{"compound": "Pd at the Cu(111)/N-terminated wurtzite AlN(000-1) coincidence interface", "system": "substituting on the most compressed Cu site, one solute atom per 0.72 nm², matched at 13:9 surface cells, rotated by 13.9°, AlN strained by -2.2% and -2.2%", "method": "r2SCAN meta-GGA", "remark": "not checked against measurements; an idealized interface, with no sites tried inside the AlN; the cell's two interfaces act on each other across the thin layer", "E_seg relative to a substitutional site in bulk Cu (negative if bound) [eV]": -0.05}
{"compound": "sodium at the Σ5 (310)[001] symmetric tilt grain boundary in fcc copper", "system": "substituting for Cu 1.1 Å from the boundary plane, one solute atom per 0.81 nm²", "method": "r2SCAN meta-GGA", "remark": "this method missed its lab check", "E_seg relative to a substitutional site in bulk Cu (negative if bound) [eV]": -0.40}